Formula, Symmetry, System, Method, Remark, Result
BaSn3O4, -, sheet, PBE+D3, doubtful, theoretical band gap 2.4 eV
MoReS4, -, "sheet, +1% uniaxial strain along a shortest lattice vector", PBEsol, -, workfunction 4.5 eV
NbTi3O8, P2/m, +1% biaxial strain in the (010) plane, r2SCAN, -, volume per atom 11 Å3/atom
CrMoO6, P4mm, -, PBEsol, doubtful: it relaxed to a cell whose proportions differ from the given one's by over 8%, softest optical mode frequency at q = 0 (negative if unstable) -436.1 cm-1
AuAg2Bi2, Cmce, -, MS2, -, theoretical band gap 0.0 eV
TiSiO4, F-43m, started as I-4, PBEsol, without LO-TO splitting, highest-frequency Γ mode without LO–TO splitting 1071 cm-1
Al2PAs, R3m, +3% biaxial strain in the (0001) plane, PBEsol, -, a-axis length 4.060 Å; c-axis lattice parameter 19.02 Å; D_calc 2.934 g cm⁻³; average nearest-neighbor distance 2.414 Å; min. Al–1NN distance 2.374 Å; d_max from Al to its first coordination shell 2.478 Å
CuCrAsI, R3m, "+3% biaxial strain in the (0001) plane, other dimensions held", PBE, -, theoretical band gap 0.0 eV